First-principles data

* α-cristobalite SiO2(101) at a hydroxyl coverage of 4.9 nm⁻² (one OH per silanol Si), reaction O-Si(NMe2)3* + H2O → O-Si(NMe2)2(OH)* + HNMe2 (co-reactant's ligand exchange; following O-H* + Si(NMe2)4 → O-Si(NMe2)3* + HNMe2; the grafted Si is bonded to one O of the surface), 1.63 nm² supercell: transition-state theory on HSE06-D3(BJ)//r2SCAN+rVV10 with a CCSD(T) cluster correction (remark: r2SCAN+rVV10 missed its lab check on barriers) log10 of the rate of crossing the barrier in s⁻¹ (from the gas at 1 Torr, per free site, 100 °C) -8.6, log10 of the rate of crossing the barrier in s⁻¹ (from the gas at 1 Torr, per free site, 200 °C) -6.6, log10 of the rate of crossing the barrier in s⁻¹ (from the gas at 1 Torr, per free site, 300 °C) -5.3, log10 of the rate of crossing the barrier in s⁻¹ (from the gas at 1 Torr, per free site, 400 °C) -4.4, log10 of the rate constant of crossing the barrier in s⁻¹ (from the adsorbed state, 100 °C) -5.9, log10 of the rate constant of crossing the barrier in s⁻¹ (from the adsorbed state, 200 °C) -2.2